Relaxed structures from a DFT study of interstitial H near the interface of GeO2 on Ge(110)

They can include metastable forms and reference structures, such as a clean host or a free molecule. Learned potentials proposed many of the starting structures, and made any amorphous part.

A periodic cell (Ge127H5O71, charge +1), relaxed in r2SCAN:
203
Lattice="11.3532 0 0 0 12.0419 0 -0.2367 0.3268 27.2834" pbc="T T T"
O 5.616 8.089 0.049
Ge 8.537 6.029 0.648
Ge 7.286 8.132 0.642
Ge 2.781 2.124 0.672
Ge 2.593 6.186 0.741
Ge 8.476 10.239 0.746
Ge 1.32 0.168 0.841
Ge 2.601 10.096 0.768
Ge 7.056 0.161 0.898
Ge 8.664 1.958 0.934
Ge 7.226 3.957 0.857
Ge 1.317 4.081 0.867
Ge 1.15 8.144 1.013
H 6.833 8.053 2.247
Ge 4.233 2.138 2.698
Ge 4.195 6.072 2.694
Ge 5.583 0.1 2.829
Ge 5.718 4.103 2.819
Ge 9.861 6.126 2.798
Ge 4.114 10.169 2.776
Ge 9.81 10.158 2.838
Ge -0.013 0.066 2.909
Ge 9.989 2.105 2.947
Ge -0.018 4.143 2.923
Ge 11.215 8.157 3.03
Ge 5.434 8.134 3.182
Ge 7.001 0.109 4.845
Ge 2.812 2.117 4.758
Ge 2.823 6.116 4.808
Ge 8.443 6.113 4.841
Ge 1.408 0.087 4.887
Ge 8.454 2.105 4.86
Ge 1.399 4.124 4.898
Ge 7.032 4.113 4.883
Ge 1.377 8.113 4.933
Ge 2.801 10.114 4.87
Ge 8.425 10.162 4.861
Ge 7.037 8.129 5.044
Ge 4.189 2.114 6.815
Ge -0.047 0.101 6.872
Ge 5.612 0.114 6.857
Ge 9.887 2.108 6.858
Ge -0.048 4.122 6.885
Ge 5.623 4.113 6.882
Ge 4.213 6.122 6.859
Ge 9.877 6.12 6.866
Ge -0.055 8.121 6.914
Ge 4.214 10.131 6.881
Ge 9.88 10.133 6.851
Ge 5.62 8.125 7.027
Ge 2.76 2.112 8.827
Ge 7.064 12.146 8.832
Ge 8.483 2.111 8.865
Ge 1.356 4.131 8.899
Ge 7.059 4.112 8.876
Ge 2.784 6.125 8.866
Ge 8.484 6.117 8.913
Ge 1.356 8.116 8.913
Ge 2.768 10.13 8.867
Ge 8.472 10.13 8.872
Ge 1.35 12.139 8.888
Ge 7.066 8.114 9.007
Ge 4.204 2.104 10.811
Ge 4.233 10.116 10.832
Ge 5.621 12.137 10.801
Ge 9.906 2.138 10.867
Ge -0.046 4.144 10.92
Ge 5.616 4.111 10.853
Ge 4.204 6.11 10.882
Ge -0.033 8.126 10.936
Ge 9.89 10.113 10.873
Ge -0.064 12.137 10.901
Ge 9.854 6.132 10.976
Ge 5.63 8.113 11.015
Ge 7.147 12.142 12.702
Ge 2.779 2.081 12.807
Ge 8.453 2.143 12.826
Ge 1.363 4.091 12.931
Ge 6.936 4.109 12.908
Ge 2.798 6.111 12.901
Ge 1.456 8.154 12.905
Ge 8.479 10.088 12.871
Ge 2.915 10.154 12.868
Ge 1.416 12.09 12.857
Ge 8.367 6.121 12.994
Ge 6.975 8.155 13.116
Ge 5.859 0.273 14.712
Ge 4.184 2.04 14.805
Ge 9.862 1.958 14.813
Ge -0.035 8.085 14.847
Ge -0.062 12.019 14.805
Ge 11.19 4.021 14.886
Ge 5.443 4.144 14.908
Ge 9.901 6.095 14.929
Ge 9.886 10.05 14.857
Ge 4.37 10.379 14.879
Ge 4.139 6.24 14.976
Ge 5.512 8.254 15.231
O 7.024 0.387 16.095
O 3.063 1.638 16.136
O 6.761 3.979 16.1
H 8.989 10.041 16.095
O 3.107 10.696 16.075
O 2.972 6.2 16.322
O 0.837 4.086 16.362
O 0.802 8.149 16.42
O 0.755 11.952 16.385
O 9.08 6.373 16.499
Ge 8.47 1.25 16.68
Ge 2.45 12.159 16.757
O 6.139 8.142 16.907
H 6.344 11.439 17.21
Ge 2.032 7.3 17.297
O 5.62 10.882 17.571
O 11.131 1.934 17.76
Ge 6.925 3.717 17.819
O 9.216 12.076 17.754
O 8.038 2.398 17.939
Ge 0.243 3.591 17.929
O 2.987 8.534 18.067
Ge 9.148 5.837 18.16
Ge 6.109 9.348 18.212
O 2.731 0.221 18.466
O 10.264 4.554 18.484
O 7.565 5.168 18.543
O 5.444 3.194 18.585
O 1.307 6.345 18.568
Ge 10.414 0.734 18.824
O 7.73 9.322 18.879
O 1.548 3.601 19.073
O 9.488 7.143 19.28
O 3.843 5.289 19.445
O 0.129 11.529 19.412
Ge 2.102 5.164 19.596
O 5.097 9.13 19.621
Ge 3.388 8.887 19.733
Ge 1.817 11.704 19.842
Ge 4.804 3.947 20.022
Ge 8.267 8.14 20.04
O 9.891 1.687 20.182
O 2.424 10.174 20.401
O 6.914 7.117 20.45
O 3.186 7.615 20.902
O 3.677 3.055 20.992
O 6.165 4.362 21.027
O 1.948 0.813 21.144
O 1.545 5.401 21.229
O 7.546 0.682 21.321
O 8.784 8.946 21.515
O 4.689 0.476 21.643
Ge 6.685 5.895 21.645
Ge 9.005 1.581 21.654
Ge 3.349 1.574 21.838
Ge 2.011 6.906 21.961
O 8.64 3.202 22.12
O 0.578 7.883 22.158
O 6.29 10.372 22.244
Ge 6.245 12.126 22.315
O 5.349 6.503 22.614
O 8.08 5.742 22.703
Ge 7.73 9.531 22.799
O 10.032 0.977 22.927
O 0.011 10.52 22.967
O 2.894 1.882 23.5
Ge 8.632 4.267 23.48
O 2.717 6.488 23.509
Ge 0.253 8.902 23.525
O 8.563 10.743 23.716
Ge 10.126 11.496 23.729
O 6.408 0.763 23.928
O 7.223 8.289 23.907
Ge 5.75 7.368 24.055
O 10.222 4.54 24.156
O 4.583 3.904 24.338
O 10.153 8.353 24.381
O 4.439 8.417 24.601
Ge 3.081 3.09 24.746
O 7.471 3.789 24.71
O 1.566 8.757 24.707
O 1.783 4.272 24.819
Ge 2.079 7.082 25.004
H 3.989 12.275 24.966
O 0.204 2.163 25.143
Ge 0.093 3.92 25.236
Ge 5.948 4.476 25.252
O 6.089 6.219 25.322
Ge 5.458 12.209 25.285
O 10.554 11.642 25.409
O 0.495 6.376 25.472
O 5.98 10.541 25.62
Ge 10.468 7.423 25.83
Ge 4.729 9.391 26.029
Ge 10.871 1.064 26.331
O 3.246 2.299 26.309
O 9.121 6.446 26.337
O 3.105 6.801 26.392
O 3.336 10.29 26.553
O 5.918 1.022 26.736
O 9.324 1.819 26.744
H 9.158 10.603 26.818
O 5.704 4.059 26.925
O 11.109 4.24 26.944
O 10.871 8.498 27.154

A periodic cell (Ge127H5O71, charge +1), relaxed in r2SCAN:
203
Lattice="11.3532 0 0 0 12.0419 0 -0.2367 0.3268 27.2834" pbc="T T T"
Ge 2.751 2.118 0.647
Ge 8.46 6.123 0.687
Ge 2.619 6.161 0.728
Ge 8.367 10.118 0.726
Ge 1.33 0.135 0.818
Ge 7.234 3.99 0.836
Ge 1.304 4.079 0.848
Ge 2.644 10.075 0.766
Ge 7.083 0.141 0.866
Ge 8.645 1.972 0.91
Ge 1.188 8.126 0.991
Ge 7.047 8.102 0.99
Ge 5.518 0.082 2.733
Ge 4.211 2.15 2.664
Ge 4.225 6.104 2.69
Ge 9.855 10.135 2.722
Ge 5.709 4.104 2.786
Ge 9.862 6.096 2.777
Ge 4.143 10.084 2.787
Ge 0.003 0.055 2.888
Ge 9.995 2.086 2.907
Ge -0.013 4.126 2.91
Ge 5.631 8.112 2.95
Ge 11.242 8.114 3.005
Ge 2.808 2.108 4.738
Ge 6.769 0.415 4.81
Ge 8.498 2.145 4.846
Ge 2.841 6.098 4.773
Ge 8.48 6.061 4.833
Ge 8.689 9.797 4.831
Ge 2.804 10.096 4.843
Ge 1.42 0.066 4.868
Ge 1.405 4.115 4.881
Ge 7.022 4.104 4.857
Ge 1.393 8.089 4.919
Ge 7.017 8.017 4.955
H 7.625 11.055 4.984
Ge 4.152 2.138 6.82
Ge 4.218 6.114 6.832
Ge 4.215 10.104 6.849
Ge -0.024 0.084 6.855
Ge 5.551 0.13 6.902
Ge 9.898 2.081 6.866
Ge -0.03 4.093 6.875
Ge 5.63 4.106 6.87
Ge 9.89 6.083 6.868
Ge -0.002 8.057 6.923
Ge 9.961 10.078 6.901
Ge 5.645 8.11 6.975
Ge 2.749 2.104 8.84
Ge 7.079 12.132 8.822
Ge 8.489 2.099 8.864
Ge 1.357 4.12 8.9
Ge 7.062 4.095 8.867
Ge 2.812 6.097 8.857
Ge 8.494 6.095 8.906
Ge 1.389 8.082 8.924
Ge 2.787 10.106 8.852
Ge 8.471 10.099 8.862
Ge 1.362 12.115 8.879
Ge 7.067 8.085 8.975
Ge 4.213 2.082 10.806
Ge 5.628 4.086 10.848
Ge 4.242 10.094 10.82
Ge 5.631 12.113 10.791
Ge 9.915 2.118 10.862
Ge -0.045 4.13 10.916
Ge 4.218 6.084 10.876
Ge -0.025 8.105 10.929
Ge 9.895 10.093 10.862
Ge -0.056 12.115 10.89
Ge 9.856 6.115 10.972
Ge 5.639 8.091 10.994
Ge 7.154 12.123 12.694
Ge 2.784 2.059 12.798
Ge 8.461 2.123 12.822
Ge 1.421 12.067 12.849
Ge 1.367 4.07 12.923
Ge 6.945 4.087 12.903
Ge 2.802 6.089 12.888
Ge 1.463 8.135 12.897
Ge 2.924 10.133 12.857
Ge 8.483 10.068 12.86
Ge 8.371 6.103 12.987
Ge 6.978 8.135 13.1
Ge 5.863 0.253 14.704
Ge 9.863 1.941 14.813
Ge 4.187 2.019 14.796
Ge -0.031 8.068 14.834
Ge 9.889 10.031 14.845
Ge -0.061 12.002 14.797
Ge 11.195 4.002 14.879
Ge 5.446 4.123 14.9
Ge 9.906 6.078 14.919
Ge 4.377 10.358 14.871
Ge 4.137 6.218 14.964
Ge 5.51 8.229 15.215
O 3.099 10.676 16.05
O 7.027 0.366 16.086
O 3.063 1.616 16.123
O 6.764 3.951 16.088
H 8.989 10.02 16.081
O 2.968 6.191 16.307
O 0.845 4.061 16.35
O 0.803 8.14 16.407
O 0.755 11.932 16.376
O 9.078 6.362 16.481
Ge 8.467 1.233 16.679
Ge 2.45 12.137 16.746
O 6.123 8.099 16.894
H 6.339 11.403 17.198
Ge 2.029 7.287 17.287
O 5.61 10.836 17.528
O 11.131 1.914 17.749
O 9.217 12.057 17.746
Ge 6.918 3.7 17.812
O 8.022 2.373 17.941
Ge 0.243 3.571 17.918
Ge 9.144 5.822 18.142
O 2.977 8.524 18.06
Ge 6.1 9.311 18.194
O 10.252 4.529 18.452
O 7.559 5.155 18.523
O 1.294 6.326 18.545
O 2.74 12.239 18.453
O 5.427 3.191 18.566
Ge 10.419 0.713 18.816
O 7.726 9.294 18.844
O 1.541 3.589 19.068
O 9.491 7.126 19.261
O 3.829 5.284 19.433
O 0.138 11.506 19.391
Ge 2.088 5.156 19.588
O 5.093 9.102 19.607
Ge 3.382 8.871 19.727
Ge 1.822 11.691 19.832
Ge 4.792 3.942 20.009
Ge 8.268 8.125 20.019
O 9.901 1.66 20.177
O 6.916 7.103 20.431
O 2.434 10.167 20.399
O 3.162 7.598 20.888
O 3.663 3.058 20.983
O 6.163 4.352 20.999
O 1.942 0.811 21.124
O 1.511 5.399 21.211
O 7.538 0.679 21.299
O 8.781 8.953 21.48
O 4.681 0.483 21.626
Ge 9.001 1.567 21.643
Ge 6.675 5.885 21.629
Ge 3.338 1.574 21.827
Ge 1.982 6.901 21.953
O 8.645 3.194 22.091
O 0.557 7.888 22.155
O 6.276 10.37 22.208
Ge 6.238 12.122 22.295
O 5.33 6.488 22.584
O 8.071 5.725 22.683
Ge 7.713 9.523 22.763
O 10.017 0.971 22.929
O 0.01 10.523 22.978
O 2.867 1.88 23.485
Ge 8.612 4.247 23.462
O 2.682 6.466 23.496
Ge 0.243 8.901 23.532
O 8.541 10.739 23.677
Ge 10.104 11.485 23.725
O 7.215 8.263 23.845
O 6.401 0.757 23.908
Ge 5.734 7.359 24.026
O 10.192 4.517 24.16
O 4.561 3.893 24.326
O 10.137 8.372 24.387
O 4.432 8.425 24.55
Ge 3.058 3.085 24.733
O 7.443 3.757 24.677
O 1.559 8.736 24.706
O 1.754 4.263 24.818
Ge 2.037 7.047 24.995
H 3.989 12.269 24.954
O 0.202 2.143 25.151
Ge 0.066 3.9 25.236
Ge 5.933 4.464 25.232
O 6.086 6.201 25.278
Ge 5.458 12.196 25.27
O 10.501 11.623 25.413
O 0.442 6.373 25.469
O 5.992 10.535 25.601
Ge 10.436 7.449 25.845
Ge 4.749 9.369 25.996
Ge 10.856 1.038 26.327
O 3.237 2.294 26.296
O 9.06 6.534 26.38
O 3.088 6.741 26.357
O 3.366 10.287 26.545
O 5.924 1.011 26.719
O 9.323 1.822 26.737
H 9.026 10.421 26.78
O 5.708 4.06 26.911
O 11.084 4.236 26.94
O 10.905 8.525 27.147
O 5.364 8.309 27.22

A periodic cell (Ge127H5O71, charge +1), relaxed in r2SCAN:
203
Lattice="11.3532 0 0 0 12.0419 0 -0.2367 0.3268 27.2834" pbc="T T T"
Ge 7.423 0.172 0.543
Ge 2.773 2.099 0.67
Ge 8.471 6.159 0.731
Ge 8.5 10.033 0.719
Ge 1.335 0.132 0.839
Ge 2.631 6.151 0.759
Ge 2.635 10.07 0.767
Ge 1.322 4.067 0.881
Ge 7.216 4.054 0.877
Ge 8.733 2.122 0.961
Ge 1.194 8.11 1.025
Ge 7.029 8.128 1.021
H 6.272 11.868 1.749
Ge 4.218 2.157 2.704
Ge 4.227 6.099 2.722
Ge 5.717 4.106 2.841
Ge 9.872 6.108 2.817
Ge 4.077 10.03 2.834
Ge 9.832 10.139 2.821
Ge 0.004 0.042 2.904
Ge 0.004 4.138 2.945
Ge 10.027 2.092 2.987
Ge 5.627 8.111 2.996
Ge 11.239 8.135 3.037
Ge 5.385 0.046 3.096
Ge 2.807 2.101 4.779
Ge 2.844 6.103 4.811
Ge 1.409 0.062 4.897
Ge 7.048 0.079 4.903
Ge 8.463 2.102 4.877
Ge 1.415 4.121 4.918
Ge 7.044 4.107 4.894
Ge 8.469 6.101 4.858
Ge 2.772 10.076 4.908
Ge 8.452 10.116 4.853
Ge 1.369 8.075 4.961
Ge 7.044 8.103 4.979
Ge 4.203 2.094 6.825
Ge -0.043 0.082 6.882
Ge 5.618 0.088 6.89
Ge 9.896 2.089 6.876
Ge -0.037 4.103 6.899
Ge 5.633 4.096 6.892
Ge 4.228 6.108 6.86
Ge 9.88 6.094 6.889
Ge -0.056 8.093 6.936
Ge 4.224 10.1 6.888
Ge 9.891 10.111 6.856
Ge 5.647 8.104 6.985
Ge 2.77 2.09 8.835
Ge 8.488 2.093 8.879
Ge 1.37 4.111 8.908
Ge 7.064 4.091 8.889
Ge 2.799 6.106 8.868
Ge 8.486 6.096 8.926
Ge 1.366 8.094 8.924
Ge 2.78 10.106 8.875
Ge 8.48 10.106 8.876
Ge 1.362 12.116 8.893
Ge 7.076 12.124 8.857
Ge 7.068 8.094 8.988
Ge 4.211 2.083 10.82
Ge 4.24 10.095 10.841
Ge 5.627 12.116 10.818
Ge 9.915 2.118 10.877
Ge -0.037 4.125 10.925
Ge 5.62 4.09 10.862
Ge 4.211 6.091 10.887
Ge -0.025 8.104 10.944
Ge 9.898 10.091 10.876
Ge -0.056 12.115 10.904
Ge 9.861 6.111 10.982
Ge 5.639 8.093 11.006
Ge 7.155 12.124 12.714
Ge 2.783 2.059 12.812
Ge 8.461 2.125 12.836
Ge 1.37 4.071 12.935
Ge 6.941 4.089 12.915
Ge 2.804 6.09 12.906
Ge 1.462 8.133 12.911
Ge 2.919 10.134 12.874
Ge 8.484 10.068 12.871
Ge 1.418 12.07 12.864
Ge 8.372 6.1 12.996
Ge 6.981 8.135 13.109
Ge 5.864 0.252 14.722
Ge 9.863 1.942 14.829
Ge 4.187 2.019 14.809
Ge -0.034 8.067 14.845
Ge -0.062 12 14.812
Ge 11.197 4.003 14.889
Ge 5.446 4.123 14.913
Ge 9.906 6.076 14.928
Ge 9.886 10.03 14.858
Ge 4.374 10.359 14.881
Ge 4.143 6.221 14.982
Ge 5.516 8.234 15.224
O 7.028 0.36 16.107
O 3.057 1.615 16.133
O 6.767 3.945 16.101
H 8.988 10.018 16.096
O 3.115 10.673 16.082
O 2.98 6.194 16.332
O 0.851 4.071 16.36
O 0.801 8.136 16.419
O 0.758 11.916 16.389
O 9.078 6.356 16.492
Ge 8.466 1.233 16.695
Ge 2.452 12.136 16.759
O 6.137 8.119 16.902
H 6.343 11.414 17.224
Ge 2.028 7.289 17.301
O 5.62 10.859 17.59
O 11.153 1.911 17.751
Ge 6.918 3.698 17.823
O 9.224 12.062 17.764
Ge 0.253 3.571 17.925
O 8.018 2.369 17.962
O 2.966 8.53 18.08
Ge 9.148 5.812 18.15
Ge 6.109 9.318 18.213
O 10.254 4.517 18.461
O 7.562 5.152 18.536
O 2.737 12.249 18.467
O 5.421 3.195 18.575
O 1.294 6.328 18.561
Ge 10.433 0.718 18.822
O 7.734 9.289 18.868
O 1.547 3.591 19.08
O 9.498 7.112 19.273
O 0.14 11.506 19.41
O 3.83 5.292 19.455
Ge 2.089 5.159 19.602
O 5.098 9.083 19.62
Ge 3.386 8.87 19.743
Ge 1.826 11.691 19.844
Ge 4.793 3.946 20.019
Ge 8.28 8.114 20.032
O 9.934 1.685 20.181
O 2.446 10.172 20.417
O 6.927 7.1 20.461
O 3.167 7.606 20.916
O 3.668 3.065 21.003
O 6.17 4.345 21.007
O 1.942 0.811 21.14
O 7.568 0.652 21.232
O 1.512 5.401 21.227
O 8.804 8.934 21.495
O 4.684 0.472 21.569
Ge 9.011 1.557 21.63
Ge 6.683 5.873 21.647
Ge 3.349 1.569 21.824
Ge 1.988 6.899 21.971
O 8.62 3.164 22.119
O 0.563 7.883 22.185
O 6.294 10.349 22.166
Ge 6.25 12.102 22.205
O 5.332 6.466 22.603
O 8.076 5.706 22.705
Ge 7.721 9.507 22.76
O 10.017 0.948 22.918
O 0.021 10.512 23.03
O 2.909 1.858 23.497
Ge 8.621 4.229 23.481
O 2.69 6.457 23.514
Ge 0.243 8.884 23.568
O 8.541 10.716 23.693
Ge 10.097 11.476 23.74
O 6.422 0.744 23.812
O 7.206 8.258 23.847
Ge 5.73 7.35 24.038
O 10.207 4.504 24.169
O 4.59 3.868 24.35
O 10.137 8.343 24.416
O 4.43 8.423 24.56
O 7.467 3.755 24.718
Ge 3.085 3.064 24.75
O 1.787 4.248 24.837
O 1.552 8.707 24.751
Ge 2.042 7.019 25.018
H 4.016 12.314 24.953
O 0.209 2.148 25.145
Ge 0.09 3.91 25.248
Ge 5.496 12.201 25.181
Ge 5.952 4.461 25.258
O 6.084 6.199 25.297
O 10.463 11.645 25.434
O 0.443 6.327 25.474
O 5.996 10.546 25.565
Ge 10.44 7.408 25.866
Ge 4.754 9.386 25.992
Ge 10.88 1.052 26.335
O 3.261 2.269 26.316
O 9.057 6.512 26.413
O 3.092 6.725 26.381
O 6.094 1.055 26.571
O 3.39 10.32 26.561
O 9.335 1.822 26.773
H 9.157 10.22 26.783
O 5.721 4.06 26.94
O 11.107 4.202 26.964
O 5.381 8.332 27.214
O 10.92 8.474 27.169

A periodic cell (Ge127H5O71, charge -1), relaxed in r2SCAN:
203
Lattice="11.3532 0 0 0 12.0419 0 -0.2367 0.3268 27.2834" pbc="T T T"
Ge 2.752 2.086 0.688
Ge 8.497 6.133 0.714
Ge 1.296 0.132 0.846
Ge 2.611 6.17 0.775
Ge 2.629 10.093 0.779
Ge 8.387 10.125 0.8
Ge 7.074 0.132 0.922
Ge 7.224 4.004 0.889
Ge 1.33 4.068 0.882
Ge 8.626 1.977 0.951
Ge 1.179 8.142 1.018
Ge 7.05 8.111 1.037
Ge 4.209 2.104 2.701
Ge 4.232 6.111 2.72
Ge 9.971 6.098 2.733
Ge 5.562 0.074 2.829
Ge 5.668 4.065 2.815
Ge 4.112 10.129 2.793
Ge 9.806 10.137 2.836
Ge -0.023 0.043 2.923
Ge 9.985 2.087 2.948
Ge 0.02 4.101 2.945
H 7.159 6.104 2.986
Ge 5.576 8.17 2.961
Ge 11.249 8.155 3.042
Ge 8.117 6.096 4.312
Ge 7.016 0.082 4.834
Ge 2.806 2.094 4.768
Ge 2.825 6.104 4.788
Ge 1.405 0.065 4.904
Ge 8.472 2.067 4.883
Ge 6.999 4.014 4.871
Ge 1.41 4.107 4.937
Ge 7.001 8.173 4.946
Ge 2.796 10.103 4.869
Ge 8.45 10.144 4.876
Ge 1.381 8.101 4.966
Ge 9.732 6.107 6.673
Ge 5.629 0.092 6.849
Ge 4.205 2.092 6.815
Ge 4.229 6.109 6.834
Ge -0.048 0.083 6.883
Ge 9.925 2.112 6.869
Ge 5.638 4.094 6.893
Ge 11.273 4.18 6.896
Ge 11.266 8.031 6.925
Ge 4.232 10.108 6.866
Ge 9.911 10.096 6.856
Ge 5.654 8.105 6.975
Ge 2.773 2.099 8.823
Ge 2.8 6.111 8.847
Ge 7.085 12.13 8.823
Ge 8.492 2.104 8.854
Ge 1.365 4.116 8.878
Ge 7.09 4.122 8.877
Ge 8.557 6.104 8.861
Ge 1.366 8.101 8.89
Ge 2.789 10.107 8.855
Ge 8.48 10.104 8.858
Ge 1.374 12.12 8.88
Ge 7.091 8.072 8.973
Ge 4.222 2.09 10.801
Ge 5.634 4.098 10.842
Ge 4.255 10.101 10.818
Ge 5.642 12.123 10.791
Ge 9.921 2.131 10.853
Ge -0.029 4.14 10.907
Ge 4.217 6.095 10.867
Ge -0.019 8.104 10.918
Ge 9.903 10.093 10.856
Ge -0.054 12.123 10.884
Ge 9.855 6.118 10.966
Ge 5.651 8.095 10.984
Ge 7.167 12.13 12.692
Ge 2.794 2.069 12.796
Ge 8.47 2.134 12.816
Ge 2.918 10.142 12.844
Ge 1.422 12.081 12.843
Ge 1.373 4.077 12.922
Ge 6.949 4.099 12.901
Ge 2.811 6.098 12.89
Ge 1.463 8.139 12.889
Ge 8.496 10.074 12.856
Ge 8.385 6.108 12.992
Ge 6.989 8.142 13.092
Ge 5.872 0.256 14.697
Ge 9.874 1.948 14.808
Ge 4.199 2.028 14.791
Ge -0.024 8.069 14.83
Ge 9.898 10.036 14.843
Ge 4.369 10.369 14.846
Ge -0.048 12.006 14.795
Ge 11.204 4.014 14.882
Ge 5.455 4.135 14.896
Ge 9.905 6.085 14.929
Ge 4.151 6.235 14.964
Ge 5.524 8.253 15.199
O 7.036 0.355 16.091
O 3.084 1.626 16.134
O 6.763 3.966 16.104
H 9.009 10.025 16.088
O 3.141 10.682 16.086
O 3.007 6.203 16.337
O 0.85 4.077 16.365
O 0.811 8.138 16.41
O 0.774 11.936 16.378
O 9.099 6.365 16.512
Ge 8.476 1.232 16.672
Ge 2.468 12.147 16.747
O 6.136 8.162 16.888
H 6.346 11.441 17.216
Ge 2.04 7.296 17.291
O 5.636 10.911 17.642
O 9.231 12.062 17.749
O 11.156 1.919 17.77
Ge 6.923 3.697 17.82
O 8.021 2.365 17.942
Ge 0.258 3.579 17.93
O 2.961 8.545 18.078
Ge 9.156 5.816 18.165
Ge 6.112 9.346 18.208
O 10.267 4.527 18.487
O 7.573 5.143 18.544
O 2.74 12.26 18.459
O 5.435 3.194 18.589
O 1.308 6.335 18.555
Ge 10.425 0.718 18.822
O 7.737 9.29 18.863
O 1.557 3.603 19.082
O 9.495 7.117 19.292
O 0.145 11.512 19.406
O 3.842 5.293 19.46
Ge 2.099 5.172 19.605
O 5.101 9.088 19.613
Ge 3.389 8.879 19.74
Ge 1.831 11.705 19.838
Ge 4.801 3.945 20.031
Ge 8.267 8.119 20.038
O 9.894 1.659 20.181
O 6.918 7.092 20.442
O 2.455 10.188 20.412
O 3.159 7.61 20.904
O 3.669 3.061 21
O 6.169 4.352 21.026
O 1.946 0.824 21.131
O 1.515 5.417 21.224
O 7.526 0.704 21.316
O 8.776 8.95 21.497
O 4.68 0.487 21.646
Ge 9 1.577 21.654
Ge 6.678 5.888 21.656
Ge 3.339 1.58 21.852
Ge 1.983 6.916 21.978
O 8.67 3.211 22.092
O 0.563 7.912 22.165
O 6.28 10.38 22.208
Ge 6.238 12.132 22.321
O 5.327 6.498 22.592
O 8.082 5.728 22.696
Ge 7.708 9.527 22.78
O 10.022 0.974 22.928
O 0.008 10.536 22.998
O 2.856 1.884 23.501
Ge 8.62 4.249 23.479
O 2.679 6.478 23.518
Ge 0.242 8.914 23.554
O 8.535 10.757 23.672
Ge 10.102 11.497 23.748
O 7.207 8.258 23.845
O 6.397 0.773 23.926
Ge 5.724 7.358 24.049
O 10.198 4.513 24.176
O 4.56 3.876 24.347
O 10.134 8.387 24.395
O 4.427 8.427 24.563
O 7.435 3.739 24.663
O 1.568 8.75 24.714
Ge 3.055 3.075 24.77
O 1.755 4.258 24.826
Ge 2.033 7.06 25.024
H 3.994 12.291 24.971
O 0.183 2.147 25.175
Ge 0.068 3.904 25.268
Ge 5.936 4.447 25.254
O 6.09 6.182 25.273
Ge 5.46 12.205 25.299
O 0.429 6.381 25.445
O 10.481 11.643 25.432
O 5.992 10.536 25.562
Ge 10.42 7.448 25.855
Ge 4.765 9.373 26.014
O 3.23 2.272 26.318
O 9.025 6.551 26.35
Ge 10.827 1.056 26.368
O 3.075 6.752 26.384
O 3.396 10.299 26.574
O 5.934 1 26.749
O 9.3 1.857 26.753
H 9.042 10.432 26.85
O 5.721 4.053 26.928
O 11.101 4.256 26.965
O 10.909 8.52 27.147
O 5.438 8.281 27.169
